Calculated properties

Q: What does DFT-PBEsol give for HgZn3S4 [P3m1]?
A: The mean atomic volume is 20.7 Å3/atom.